DFT results

Task: estimate the r2SCAN result for tetragonal ordered Ba1.5Ca0.5SrFeO6 (space group #81).
Answer: cell volume per atom 14.6 Å3/atom

Q: What does optPBE-vdW give for neutral interstitial Pd (Pd_{i}) in tetragonal Tl2PdNaF6 (space group #139) (30-atom cell, from the pure elements) (remark: doubtful: it includes the strain energy of another functional's geometry)?
A: The E_form is 2.40 eV.

Task: estimate the r2SCAN+SOC result for the (001) facet of orthorhombic AlGa2Sr (space group #62) (5.7 Å film).
Answer: mean density of states in a window of roughly ±0.2 eV centred on EF 0.387 states/eV per atom

Q: What does PBEsol give for Ti4Au4Al3Tl (space group P-43m)?
A: The CBM effective mass is 0.60 m₀.

Q: What does N12 give for the (311) facet of cubic In2Pt (space group #225) (5.8 Å film)?
A: The mean density of states in a window of roughly ±0.2 eV centred on EF is 0.630 states/eV per atom.

Q: What does r2SCAN give for Cu2Co8Ni (space group C2/m)?
A: The density is 9.099 g/cm^3, the mean nearest-neighbor separation is 2.431 Å, the a is 12.70 Å, the lattice parameter b is 3.551 Å, the c-axis lattice parameter is 5.486 Å and the interaxial angle β in the conventional cell is 104.2 deg.

Q: What does HISS give for a (0001)-oriented slab of Ni9Pt2Mn (about 12 Å thick ({111} on the underlying cubic axes), with Co for the outermost Ni)?
A: The theoretical energy gap is 0.00 eV.

Task: estimate the r2SCAN result for Cu-site Mn (Mn_{Cu}) in monoclinic CuPd2La2 (space group #12) (1 in 6).
Answer: a 9.754 Å, lattice parameter b 5.692 Å, c-axis lattice parameter 4.583 Å, average bond length at the dopant site (4 nearest neighbors) 2.708 Å and relative change in mean atomic volume 0.902 %